Calculated properties

r2SCAN+rVV10 run on Ta2Pt3Se8 [Pbam] finished: theoretical bandgap energy = 0.79 eV
DFT-r2SCAN run on ScIn8(AsF6)7F6 [R-3] finished: highest magnetic moment on any atom = 0.19 μ_B, net magnetization = 0.00 T, energy advantage of parallel spin alignment over the best alternative arrangement = -2 meV per magnetic atom
DFT-HSE06 run on Zn3BeO4 [I-42m] finished: magnetization M = 0.00 μB/atom
DFT-r2SCAN run on Ti3TaC [C2/m] finished: atomic volume = 15.1 Å3/atom